Crystal; Case; Functional; Remark; Result
a-Si3N4 slab terminated by NH2 (4.3 nm⁻²) and NH (4.3 nm⁻²); "reaction [CHO2]* + MoO2Cl2 → Cl* + [CHO2]MoO2Cl at a full inhibitor layer of HCOOH (bound by HCOOH + NH2* → CHO2* + NH3; 4.3 per nm²), 1.16 nm² cell, gas at 10 Pa"; transition-state theory on optB88-vdW//r²SCAN+rVV10; "not checked against measurements; from a constrained structure, not a true saddle; its edge-sharing tetrahedra may be unusually reactive; one patch of a glass that a learned potential made; the slab has a lower form; with estimated vibrations"; "log10(r_net / s⁻¹) per site at 250 °C, competing reactions neglected 0.3; log10(r_net / s⁻¹) per site at 400 °C, competing reactions neglected 1.1; log10(r_net / s⁻¹) per site at 550 °C, competing reactions neglected 1.4"
amorphous SiO2 with 4.1 OH per nm²; "reaction O-[C3H9Si]* + MoF6 → O-MoF5* + [C3H9Si]F at a full inhibitor layer of (dimethylamino)trimethylsilane (bound by SiMe3(NMe2) + H* → SiC3H9* + C2H7N; 2.8 per nm²), 1.45 nm² cell, gas at 10 Pa"; transition-state theory on r²SCAN+rVV10; "not checked against measurements; one patch of a glass that a learned potential made; the slab has a lower form; with estimated vibrations"; "log10(r_net / s⁻¹) per site at 250 °C, competing reactions neglected -13.2; log10(r_net / s⁻¹) per site at 400 °C, competing reactions neglected -10.1; log10(r_net / s⁻¹) per site at 550 °C, competing reactions neglected -8.1"
(110)-oriented W with a (2×1) superstructure of O in threefold hollows (one O per two surface W atoms); reaction SiMe3(NMe2) → SiMe3* + NMe2* (SiMe3(NMe2) = (dimethylamino)trimethylsilane), 1.13 nm² cell, gas at 10 Pa; transition-state theory on rev-vdW-DF2//r²SCAN+rVV10; "this method missed its lab check on sticking probabilities; with estimated vibrations"; "log10(r_net / s⁻¹) per site at 150 °C, competing reactions neglected -4.2; log10(r_net / s⁻¹) per site at 250 °C, competing reactions neglected -4.1; log10(r_net / s⁻¹) per site at 350 °C, competing reactions neglected -4.0; log10(r_net / s⁻¹) per site at 450 °C, competing reactions neglected -4.6"
amorphous Ta2O5 surface with an OH density of 4.7 nm⁻²; "reaction O-H* + Ru(tmm)(CO)3 → O-Ru(CO)3(tmm·H)* (Ru(tmm)(CO)3 = tricarbonyl(trimethylenemethane)ruthenium) at a full inhibitor layer of aniline (bound by aniline + OH* → C6H6N* + H2O; 3.9 per nm²), less one molecule per cell,, 1.27 nm² cell, gas at 10 Pa"; transition-state theory on r²SCAN+rVV10; "not checked against measurements; one patch of a glass that a learned potential made; the product can fall back, so it assumes a further step that takes 1 s; the slab has a lower form; with estimated vibrations"; "log10(r_net / s⁻¹) per site at 150 °C, competing reactions neglected -8.7; log10(r_net / s⁻¹) per site at 250 °C, competing reactions neglected -9.3; log10(r_net / s⁻¹) per site at 350 °C, competing reactions neglected -10.1"
amorphous HfO2 surface with an OH density of 6.7 nm⁻²; reaction O-H* + Ru(tmm)(CO)3 → O-Ru(CO)3(tmm·H)* (Ru(tmm)(CO)3 = tricarbonyl(trimethylenemethane)ruthenium), 1.19 nm² cell, gas at 10 Pa; transition-state theory on optB88-vdW//r²SCAN+rVV10; "r2SCAN+rVV10 missed its lab check on sticking probabilities; one patch of a glass that a learned potential made; the product can fall back, so it assumes a further step that takes 1 s"; "log10(r_net / s⁻¹) per site at 150 °C, competing reactions neglected -7.2; log10(r_net / s⁻¹) per site at 250 °C, competing reactions neglected -8.6; log10(r_net / s⁻¹) per site at 350 °C, competing reactions neglected -9.5; log10(r_net / s⁻¹) per site at 450 °C, competing reactions neglected -10.2"
clean Ru(0001); "reaction HfCp(NMe2)3 → Hf(C5H5)(NMe2)2* + NMe2* (HfCp(NMe2)3 = (cyclopentadienyl)tris(dimethylamido)hafnium) at a full inhibitor layer of aniline (bound by aniline → C6H6N* + ½ H2; 1.9 per nm²), 1.57 nm² cell, gas at 10 Pa"; transition-state theory on optB88-vdW//r²SCAN+rVV10; "not checked against measurements; an unconfirmed saddle; with estimated vibrations"; "log10(r_net / s⁻¹) per site at 150 °C, competing reactions neglected -20.9; log10(r_net / s⁻¹) per site at 250 °C, competing reactions neglected -18.2; log10(r_net / s⁻¹) per site at 350 °C, competing reactions neglected -16.4"
clean TiN (100) facet; "reaction MoO2Cl2 → MoO2Cl* + Cl* at a full inhibitor layer of butylphosphonic acid (bound by BuPO3H2 → PC4H10O3* + ½ H2; 5.6 per nm²), less one molecule per cell,, 1.78 nm² cell, gas at 10 Pa"; transition-state theory on optB88-vdW//r²SCAN+rVV10; "not checked against measurements; the adsorbed precursor is ionized, so this holds only at about one per cell; the product can fall back, so it assumes a further step that takes 1 s; with estimated vibrations"; "log10(r_net / s⁻¹) per site at 250 °C, competing reactions neglected -13.4; log10(r_net / s⁻¹) per site at 400 °C, competing reactions neglected -13.6; log10(r_net / s⁻¹) per site at 550 °C, competing reactions neglected -13.7"
amorphous Al2O3 surface with an OH density of 7.2 nm⁻²; "reaction AlMe3 → AlMe2* + Me* (AlMe3 = trimethylaluminium) at a full inhibitor layer of aniline (bound by aniline + OH* → C6H6N* + H2O; 4.5 per nm²), less one molecule per cell,, 1.11 nm² cell, gas at 10 Pa"; transition-state theory on HSE06-D3(BJ)//r²SCAN+rVV10; "not checked against measurements; one patch of a glass that a learned potential made; the product can fall back, so it assumes a further step that takes 1 s; the slab has a lower form; with estimated vibrations"; "log10(r_net / s⁻¹) per site at 150 °C, competing reactions neglected -1.9; log10(r_net / s⁻¹) per site at 250 °C, competing reactions neglected -4.5; log10(r_net / s⁻¹) per site at 350 °C, competing reactions neglected -6.3"